Computed values

| compound | case | functional | remark | bulk energy difference ΔE, parent phase minus monoclinic (P21/c) phase [meV per cation] |
|---|---|---|---|---|
| free-standing (111) slab of cubic (Fm-3m) HfO2 with 5 cation layers | in-plane lattice relaxed, with areas as cut, bare, held to its symmetry | LDA on r²SCAN+rVV10 geometries | not checked against measurements | 166.0 |
| unsupported 6-cation-layer (001) slab cleaved from ferroelectric o-Hf0.5Zr0.5O2 (Pca21) | polar axis c, Hf and Zr in alternate planes, bare, faces named by its polarization as cut | r²SCAN on r²SCAN+rVV10 geometries | not checked against measurements | 55.3 |
| a free-standing (011) film of 3 cation layers cut from polar orthorhombic (Pca21) ZrO2 | polar axis c, bare, faces named by its polarization as cut | one-shot HSE06 on r²SCAN+rVV10 orbitals and geometries | not checked against measurements | 62.4 |